crystal, case, functional, remark, result
wurtzite GaN with Ca on 16.7% of the cation sites and Ti on 16.7% of the cation sites, "(0001) film at 0% biaxial strain, one quasi-random Ga32Ca8Ti8N48 cell, uniform polarization reversal through the layered hexagonal structure", DFT-LDA, not checked against measurements, "ΔEsw (switching barrier) 364.0 meV per formula unit; energy offset of the reversed-polarization state from the starting state, without dopant migration -0.2 meV per formula unit; half the switched polarization along c 122.5 μC/cm²"
HfO2 (polar orthorhombic Pca2₁) doped with Tb on 12.5% of the cation sublattice and charge-balanced by vacancies on 3.12% of O sites, "zero pressure, single Hf28Tb4O62 SQS realization, uniform (no nucleation or domain walls) switching via Pbcm with through-plane O displacement past the cations", DFT-LDA, not checked against measurements, "ΔEsw (switching barrier) 175.7 meV per formula unit; energy offset of the reversed-polarization state from the starting state, without dopant migration 23.0 meV per formula unit; half the switched polarization along c 70.4 μC/cm²"
wurtzite AlN with Zn on 8.33% of the cation sites and Ti on 8.33% of the cation sites, "(0001) film at +1% biaxial strain, one quasi-random Al40Zn4Ti4N48 cell, lowest unconstrained path found for polarization reversal in 48 formula units", r2SCAN+rVV10, not checked against measurements, ΔEsw (switching barrier) 77.5 meV per formula unit
ZrO2 (polar orthorhombic Pca2₁) doped with Ba on 6.25% of the cation sublattice and charge-balanced by vacancies on 3.12% of O sites, "(001) film under +2% biaxial strain, one quasirandom Zr30Ba2O62 supercell, lowest of the unconstrained polarization-reversal paths found, 32 f.u. reversed", r2SCAN+rVV10, not checked against measurements, ΔEsw (switching barrier) 39.4 meV per formula unit
wurtzite Zn0.67Mg0.33O with In on 8.33% of the cation sites and compensating vacancies on 4.17% of the cation sites, "stress-free, one quasi-random Zn26Mg16In4O48 cell, uniform polarization reversal through the layered hexagonal structure", r2SCAN meta-GGA, not checked against measurements, "ΔEsw (switching barrier) 9.9 meV per formula unit; energy offset of the reversed-polarization state from the starting state, without dopant migration 0.9 meV per formula unit; half the switched polarization along c 62.4 μC/cm²"
"(Mg, Ti)-codoped w-AlN with Mg on 8.33% and Ti on 8.33% of cation sites", "(0001) film under -1% biaxial strain, one quasirandom Al40Mg4Ti4N48 supercell, lowest of the unconstrained polarization-reversal paths found, 48 f.u. reversed", r2SCAN+rVV10, not checked against measurements, ΔEsw (switching barrier) 83.5 meV per formula unit
wurtzite ZnO with Cd on 8.33% of the cation sites, "(0001) film at +3% biaxial strain, one quasi-random Zn44Cd4O48 cell, lowest unconstrained path found for polarization reversal in 48 formula units", HSE06 on r2SCAN+rVV10 geometries, not checked against measurements, ΔEsw (switching barrier) 46.9 meV per formula unit
"(Ca, Hf)-codoped w-GaN with Ca on 8.33% and Hf on 8.33% of cation sites", "(0001) film under -2% biaxial strain, one quasirandom Ga40Ca4Hf4N48 supercell, lowest of the unconstrained polarization-reversal paths found, 48 f.u. reversed", r2SCAN+rVV10, not checked against measurements, ΔEsw (switching barrier) 110.2 meV per formula unit
wurtzite ZnS doped with 4.17% Ca on the cation sites, "zero stress, single Zn46Ca2S48 SQS, homogeneous polarization switching via the nonpolar h-BN-like phase", r2SCAN+rVV10, not checked against measurements, "ΔEsw (switching barrier) 317.8 meV per formula unit; energy offset of the reversed-polarization state from the starting state, without dopant migration 0.0 meV per formula unit; half the switched polarization along c 62.9 μC/cm²"
polar orthorhombic (Pca21) ZrO2 with uncompensated vacancies on 1.56% of the O sites, "(001) film at -2% biaxial strain, Zr32O63 cell, uniform polarization reversal through the tetragonal structure", DFT-LDA, not checked against measurements, "ΔEsw (switching barrier) 36.8 meV per formula unit; energy offset of the reversed-polarization state from the starting state, without dopant migration 0.2 meV per formula unit; half the switched polarization along c 62.7 μC/cm²"
wurtzite GaN doped with 16.7% In on the cation sites, "ε = +3% (biaxial), (0001) film, Ga40In8N48 SQS supercell, collective wurtzite-to-wurtzite inversion via the layered-hexagonal geometry", HSE06 on r2SCAN+rVV10 geometries, not checked against measurements, ΔEsw (switching barrier) 421.7 meV per formula unit
ZrO2 (polar orthorhombic Pca2₁) doped with Nd on 6.25% of the cation sublattice and charge-balanced by vacancies on 1.56% of O sites, "(111) film under -2% biaxial strain, one quasirandom Zr30Nd2O63 supercell, lowest of the unconstrained polarization-reversal paths found, 32 f.u. reversed", DFT (PBEsol), not checked against measurements, ΔEsw (switching barrier) 26.6 meV per formula unit
"ZrO2 (polar orthorhombic, No. 29) doped with Mg and Nb on 6.25% and 12.5% of the cation sites respectively", "zero stress, single Zr26Nb4Mg2O64 SQS, homogeneous polarization switching via the tetragonal phase", r2SCAN+rVV10, not checked against measurements, "ΔEsw (switching barrier) 31.3 meV per formula unit; energy offset of the reversed-polarization state from the starting state, without dopant migration -7.4 meV per formula unit; half the switched polarization along c 52.3 μC/cm²"
Hf0.5Zr0.5O2 in space group Pca2₁ (No. 29), "uniform switching through the tetragonal structure, (101) film, ε_biax = +1%, one quasirandom Hf16Zr16O64 cell", HSE06 on r2SCAN+rVV10 geometries, not checked against measurements, ΔEsw (switching barrier) 54.9 meV per formula unit
wurtzite AlN with Mg on 16.7% of the cation sites and Ti on 16.7% of the cation sites, "(0001) film at -3% biaxial strain, one quasi-random Al32Mg8Ti8N48 cell, lowest unconstrained path found for polarization reversal in 48 formula units", r2SCAN meta-GGA, not checked against measurements, ΔEsw (switching barrier) 80.3 meV per formula unit
"ZrO2 (polar orthorhombic, No. 29) doped with Mg and Ta on 3.12% and 6.25% of the cation sites respectively", "zero pressure, single Zr29Ta2MgO64 SQS realization, uniform (no nucleation or domain walls) switching via Pbcm with through-plane O displacement past the cations", HSE06 on r2SCAN+rVV10 geometries, not checked against measurements, ΔEsw (switching barrier) 161.2 meV per formula unit
"cation–anion codoped Pca2₁ Hf0.5Zr0.5O2 (La on 6.25% of cation sites, H on 3.12% of anion sites)", "zero stress, single Hf15Zr15La2O62H2 SQS, homogeneous polarization switching via the tetragonal phase", DFT-LDA, not checked against measurements, "ΔEsw (switching barrier) 62.0 meV per formula unit; energy offset of the reversed-polarization state from the starting state, without dopant migration 37.4 meV per formula unit; half the switched polarization along c 50.3 μC/cm²"
HfO2 (polar orthorhombic Pca2₁) doped with Y on 6.25% of the cation sublattice and charge-balanced by vacancies on 1.56% of O sites, "(111) film under +3% biaxial strain, one quasirandom Hf30Y2O63 supercell, lowest of the unconstrained polarization-reversal paths found, 32 f.u. reversed", HSE06 on r2SCAN+rVV10 geometries, not checked against measurements, ΔEsw (switching barrier) 22.3 meV per formula unit
wurtzite ZnO with Ca on 25% of the cation sites, "(0001) film at 0% biaxial strain, one quasi-random Zn36Ca12O48 cell, lowest unconstrained path found for polarization reversal in 48 formula units", r2SCAN meta-GGA, not checked against measurements, ΔEsw (switching barrier) 41.6 meV per formula unit
"(Na, B)-codoped w-ZnO with Na on 4.17% and B on 4.17% of cation sites", "zero stress, single Zn44Na2B2O48 SQS, homogeneous polarization switching via the nonpolar h-BN-like phase", DFT (PBEsol), not checked against measurements, "ΔEsw (switching barrier) 137.8 meV per formula unit; energy offset of the reversed-polarization state from the starting state, without dopant migration 0.3 meV per formula unit; half the switched polarization along c 87.5 μC/cm²"
ZrO2 (polar orthorhombic Pca2₁) doped with Be on 3.12% of the cation sublattice and charge-balanced by vacancies on 1.56% of O sites, "film orientation (001), biaxial strain 0%, one Zr31BeO63 SQS, switching path: uniform, via Pbcm, oxygen through the cation planes", HSE06 on r2SCAN+rVV10 geometries, not checked against measurements, ΔEsw (switching barrier) 175.4 meV per formula unit
wurtzite GaN doped with 33.3% Lu on the cation sites, "(0001) film under +3% biaxial strain, one quasirandom Ga32Lu16N48 supercell, lowest of the unconstrained polarization-reversal paths found, 48 f.u. reversed", r2SCAN meta-GGA, not checked against measurements, ΔEsw (switching barrier) 59.4 meV per formula unit
polar orthorhombic (Pca21) Hf0.5Zr0.5O2 with N on 3.12% of the anion sites and compensating vacancies on 1.56% of the O sites, "(111) film at -2% biaxial strain, one quasi-random Hf16Zr16O61N2 cell, lowest unconstrained path found for polarization reversal in 32 formula units", HSE06 on r2SCAN+rVV10 geometries, not checked against measurements, ΔEsw (switching barrier) 29.7 meV per formula unit
HfO2 (polar orthorhombic Pca2₁) doped with Lu on 6.25% of the cation sublattice and charge-balanced by vacancies on 1.56% of O sites, "-2% biaxially strained (001) film, disorder represented by a single Hf30Lu2O63 SQS, concerted polarization flip, polar and spacer layers exchanging roles", HSE06 on r2SCAN+rVV10 geometries, not checked against measurements, ΔEsw (switching barrier) 64.6 meV per formula unit
Hf0.5Zr0.5O2 (polar orthorhombic Pca2₁) doped with Be on 3.12% of the cation sublattice and charge-balanced by vacancies on 1.56% of O sites, "+2% biaxially strained (001) film, disorder represented by a single Zr16Hf15BeO63 SQS, concerted polarization flip, polar and spacer layers exchanging roles", r2SCAN+rVV10, not checked against measurements; the path passes a structure below both polar states, ΔEsw (switching barrier) 24.9 meV per formula unit
polar orthorhombic (Pca21) HfO2 with Sc on 6.25% of the cation sites and compensating vacancies on 1.56% of the O sites, "(111) film at -2% biaxial strain, one quasi-random Hf30Sc2O63 cell, lowest unconstrained path found for polarization reversal in 32 formula units", HSE06 on r2SCAN+rVV10 geometries, not checked against measurements, ΔEsw (switching barrier) 32.8 meV per formula unit
"Hf0.5Zr0.5O2 (polar orthorhombic, No. 29) doped with Ge and Ti on 6.25% and 6.25% of the cation sites respectively", "zero stress, single Hf14Zr14Ge2Ti2O64 SQS, homogeneous polarization switching via the tetragonal phase", r2SCAN meta-GGA, not checked against measurements, "ΔEsw (switching barrier) 21.3 meV per formula unit; energy offset of the reversed-polarization state from the starting state, without dopant migration 9.3 meV per formula unit; half the switched polarization along c 35.9 μC/cm²"
HfO2 (polar orthorhombic Pca2₁) doped with Sr on 6.25% of the cation sublattice and charge-balanced by vacancies on 3.12% of O sites, "film orientation (001), biaxial strain +2%, one Hf30Sr2O62 SQS, switching path: uniform, via Pbcm, oxygen through the cation planes", HSE06 on r2SCAN+rVV10 geometries, not checked against measurements, ΔEsw (switching barrier) 174.8 meV per formula unit
"(Zn, Hf)-codoped w-GaN with Zn on 16.7% and Hf on 16.7% of cation sites", "ε = +2% (biaxial), (0001) film, Ga32Zn8Hf8N48 SQS supercell, collective wurtzite-to-wurtzite inversion via the layered-hexagonal geometry", r2SCAN meta-GGA, not checked against measurements, "ΔEsw (switching barrier) 288.8 meV per formula unit; energy offset of the reversed-polarization state from the starting state, without dopant migration -3.0 meV per formula unit; half the switched polarization along c 113.8 μC/cm²"
HfO2 (polar orthorhombic Pca2₁) doped with Tb on 6.25% of the cation sublattice and charge-balanced by vacancies on 1.56% of O sites, "zero pressure, single Hf30Tb2O63 SQS realization, uniform (no nucleation or domain walls) switching via Pbcm with through-plane O displacement past the cations", HSE06 on r2SCAN+rVV10 geometries, not checked against measurements, ΔEsw (switching barrier) 189.1 meV per formula unit
ZrO2 (polar orthorhombic Pca2₁) doped with Ga on 6.25% of the cation sublattice and charge-balanced by vacancies on 1.56% of O sites, "(001) film under +2% biaxial strain, one quasirandom Zr30Ga2O63 supercell, lowest of the unconstrained polarization-reversal paths found, 32 f.u. reversed", r2SCAN meta-GGA, not checked against measurements, ΔEsw (switching barrier) 50.3 meV per formula unit
"Hf0.5Zr0.5O2 (polar orthorhombic, No. 29) doped with Al and Mo on 12.5% and 6.25% of the cation sites respectively", "zero pressure, single Hf13Zr13Al4Mo2O64 SQS realization, uniform (no nucleation or domain walls) switching via Pbcm with through-plane O displacement past the cations", r2SCAN meta-GGA, not checked against measurements, "ΔEsw (switching barrier) 178.2 meV per formula unit; energy offset of the reversed-polarization state from the starting state, without dopant migration 6.2 meV per formula unit; half the switched polarization along c 86.3 μC/cm²"